Calculated properties

MgO (Fm-3m), +1.2% biaxial strain in the (001) plane
functional: PBE
strain energy: 2.301 meV atom⁻¹
⟨σ_∥⟩ (tension positive): 3.393 GPa

Pt2Si (I4/mmm), +0.8% biaxial strain in the (110) plane
functional: PET-MAD-S 1.6 (machine-learned potential)
remark: doubtful
strain energy: 1.497 meV atom⁻¹
⟨σ_∥⟩ (tension positive): 1.798 GPa

KBaZrNbO6 (F-43m, no. 216), (001) plane strained biaxially by +1.6%, remaining dimensions unchanged
functional: SevenNet-0 (machine-learned potential)
strain energy: 8.635 meV atom⁻¹
⟨σ_∥⟩ (tension positive): 5.760 GPa

lead titanium ruthenium oxide Pb2TiRuO6 (I4/m, no. 87), +0.8% uniaxial strain parallel to [001]
functional: SevenNet-0 (machine-learned potential)
strain energy: 0.383 meV atom⁻¹
σ (uniaxial, tension positive): 1.197 GPa

intermetallic AlCu (R-3m, no. 166), +1.2% uniaxial strain parallel to [0001]
functional: EAM (force field)
strain energy: 1.179 meV atom⁻¹
σ (uniaxial, tension positive): 2.410 GPa

TiMn2 Laves phase, -1.5% uniaxial strain parallel to [1-100]
functional: PET-OMAD-S (machine-learned potential)
strain energy: 1.246 meV atom⁻¹
σ (uniaxial, tension positive): -2.223 GPa

TaNbO5 (Pmm2), +2% biaxial strain in the (001) plane, other dimensions held
functional: SevenNet-l3i5+D3(BJ) (machine-learned potential)
strain energy: 12.51 meV atom⁻¹
⟨σ_∥⟩ (tension positive): 7.269 GPa

Hg-1223 (HgBa2Ca2Cu3O8), (001) plane strained biaxially by +1%, remaining dimensions unchanged
functional: PBE
strain energy: 2.297 meV atom⁻¹
⟨σ_∥⟩ (tension positive): 2.601 GPa

beta-SiC, +2% isotropic strain within the (111) plane
functional: Tersoff (force field)
strain energy: 13.93 meV atom⁻¹
⟨σ_∥⟩ (tension positive): 11.00 GPa

rhombohedral AgBiSe2 (R-3m, no. 166), +2.4% isotropic strain within the (11-20) plane
functional: SevenNet-0 (machine-learned potential)
strain energy: 5.876 meV atom⁻¹
⟨σ_∥⟩ (tension positive): 1.507 GPa

ordered Cd0.5Zn0.5Se (P3m1, no. 156), +4.5% [1-100]/[0001] shear strain
functional: PBEsol
strain energy: 2.686 meV atom⁻¹
stress in shear: 0.752 GPa

Ga3AlAs4 (Cm), +1.5% uniaxial strain along [001]
functional: PET-OMat-S (machine-learned potential)
strain energy: 1.496 meV atom⁻¹
σ (uniaxial, tension positive): 1.335 GPa

ZnGeN2 (R3m, no. 160), (0001) plane strained biaxially by +1.6%, remaining dimensions unchanged
functional: LDA
strain energy: 7.292 meV atom⁻¹
⟨σ_∥⟩ (tension positive): 6.501 GPa

nitratine (NaNO3) (R-3c, no. 167), under uniaxial strain of +1% in the [11-20] direction, other dimensions fixed
functional: r²SCAN
strain energy: 0.061 meV atom⁻¹
σ (uniaxial, tension positive): 0.644 GPa

yttrium scandium nitride YScN2 (P4/mmm, no. 123), +1.8% [001]/[110] shear strain
functional: MACE-MPA-0 (machine-learned potential)
strain energy: 2.002 meV atom⁻¹
stress in shear: 2.680 GPa

monoclinic CsH2PO4 (P21/m, no. 11), +1.5% isotropic strain within the (001) plane
functional: PBE
strain energy: 0.702 meV atom⁻¹
⟨σ_∥⟩ (tension positive): 0.680 GPa

CaSc2Si2O8 (P-3c1), -2.4% biaxial strain in the (0001) plane, other dimensions held
functional: rigid-ion Morse (force field)
strain energy: 13.46 meV atom⁻¹
⟨σ_∥⟩ (tension positive): -6.542 GPa

ordered Ta0.5Nb0.5P (C2, no. 5), +0.5% isotropic strain within the (010) plane
functional: PBE
strain energy: 0.882 meV atom⁻¹
⟨σ_∥⟩ (tension positive): 1.902 GPa

Cs2LiVO4 (Cmc21), +1% biaxial strain in the (001) plane
functional: PBEsol
strain energy: 0.550 meV atom⁻¹
⟨σ_∥⟩ (tension positive): 0.670 GPa

SiC3 (R3m, no. 160), +1.5% isotropic strain within the (0001) plane
functional: MEAM (force field)
strain energy: 6.323 meV atom⁻¹
⟨σ_∥⟩ (tension positive): 9.020 GPa

SnGe2Si3N8 (Pm, no. 6), under uniaxial strain of +2% in the [001] direction, other dimensions fixed
functional: PBE+D3(BJ)
strain energy: 4.249 meV atom⁻¹
σ (uniaxial, tension positive): 5.666 GPa

intermetallic Mg7Li (P-6m2, no. 187), -1.5% isotropic strain within the (0001) plane
functional: MEAM (force field)
strain energy: 2.251 meV atom⁻¹
⟨σ_∥⟩ (tension positive): -1.093 GPa

Mg2Zn2SSe3 (P3m1), -0.5% biaxial strain in the (0001) plane
functional: PET-MAD-S 1.6 (machine-learned potential)
strain energy: 0.397 meV atom⁻¹
⟨σ_∥⟩ (tension positive): -0.543 GPa

ordered Ge0.5Si0.5O2 (Cmmm, no. 65), -1% isotropic strain within the (100) plane
functional: rigid-ion Morse (force field)
strain energy: 3.244 meV atom⁻¹
⟨σ_∥⟩ (tension positive): -5.944 GPa

cesium platinum selenide CsPt2Se3 (R-3m, no. 166), +1% isotropic strain within the (0001) plane
functional: PET-OMAD-S+D3(BJ) (machine-learned potential)
strain energy: 1.231 meV atom⁻¹
⟨σ_∥⟩ (tension positive): 0.742 GPa

cadmium mercury zinc oxide CdHg2Zn3O6 (Cm, no. 8), -3% isotropic strain within the (100) plane
functional: PBEsol
strain energy: 8.537 meV atom⁻¹
⟨σ_∥⟩ (tension positive): -3.050 GPa

VReSe2S2, free-standing 2D crystal, in-plane uniaxial ε = +1%, ⊥ shortest lattice translation
functional: PBE
strain energy: 0.916 meV atom⁻¹
uniaxial stress (tension positive): 1.062 N/m

In3GaN4 (P-43m), +3.6% biaxial strain in the (110) plane, other dimensions held
functional: PBEsol
strain energy: 36.12 meV atom⁻¹
⟨σ_∥⟩ (tension positive): 10.56 GPa

TaNbSb2O10 (Pm, no. 6), +2.4% isotropic strain within the (001) plane
functional: PBEsol
strain energy: 14.66 meV atom⁻¹
⟨σ_∥⟩ (tension positive): 7.764 GPa

BaSrHfTiO6 (Pmmm, no. 47), +1% isotropic strain within the (001) plane
functional: PET-MAD-S 1.6+D3(BJ) (machine-learned potential)
strain energy: 2.845 meV atom⁻¹
⟨σ_∥⟩ (tension positive): 3.394 GPa

CsLiCrO4 (F-43m), +3% biaxial strain in the (111) plane
functional: r²SCAN+rVV10
strain energy: 7.614 meV atom⁻¹
⟨σ_∥⟩ (tension positive): 2.099 GPa

lanthanum silver oxide LaAgO2 (R-3m, no. 166), -1% uniaxial strain parallel to [0001]
functional: LDA
strain energy: 0.915 meV atom⁻¹
σ (uniaxial, tension positive): -1.546 GPa